Calculated properties

crystal & system & method & remark & initial-state O 1s binding-energy shift caused by the defect (one atom 2.6 Å from the defect's centre) [eV] & initial-state Hf 4f binding-energy shift caused by the defect (one atom 2.7 Å from the defect's centre, the lower in value of 2 sorts there) [eV] & initial-state Hf 4f binding-energy shift caused by the defect (one atom 2.7 Å from the defect's centre, the higher in value of 2 sorts there) [eV] & initial-state O 1s binding-energy shift caused by the defect (one atom 2.8 Å from the defect's centre) [eV] & initial-state O 1s binding-energy shift caused by the defect (one atom 3.0 Å from the defect's centre) [eV] & initial-state O 1s binding-energy shift caused by the defect (one atom 3.1 Å from the defect's centre, the lower in value of 2 sorts there) [eV] \\
\hline
m-phase HfO2(001) on an amorphous SiO2 layer & interstitial H (charge +1; 5.6 Å into the monoclinic HfO2 from the interface; nearest its centre are H at 0.0 Å, O at 1.0 Å and O at 2.1 Å) in a stack & PBEsol on HSE06 geometries & atoms' shifts narrowly missed their lab check; one small model of the interface & 0.21 & 0.15 & 0.37 & 0.19 & 0.20 & 0.20 \\